First-principles data

The band of the Hf-O stretch of OH bonded to Hf (mixed with the motion of the slab's own bonds; the highest in wavenumber of 3 such; one mode per cell) at the reacting site before the step Hf-O-H* + InMe3 → Hf-O-InMe2* + CH4 (earlier: HfCl4 binds at O-H and loses Cl as HCl, then H2O replaces the grafted group's Cl with OH, releasing HCl (three times)) on OH-terminated α-cristobalite SiO2(101) with 4.9 single Si-OH groups per nm² (cell area 1.6 nm²) was studied in r2SCAN+rVV10 (remark: such values missed their lab check in r2SCAN+rVV10; less sure, as it couples to atoms that were held), where its harmonic vibrational wavenumber ν̃ equals 702 1/cm and its ω_harm (D in place of H) equals 677 1/cm.
Within HSE06-D3(BJ)//r2SCAN+rVV10, the reaction OH* + HCOOH → O2CH* + H2O (surface group's replacement) on hydroxylated m-HfO2(-111) (2.3 terminal OH nm⁻², 2.3 bridging OH nm⁻²) (1.31 nm² supercell) (remark: not checked against measurements) is found to have an energy of the separated products relative to the separated reactants of -0.75 eV, a ΔE from infinitely separated reactants to infinitely separated products for the best of the sites tested of -1.05 eV, a net energy change for adsorption plus surface reaction, starting from separated reactants and excluding product desorption of -1.76 eV and an energy cost of releasing the product molecule from the surface into the gas phase of 1.01 eV.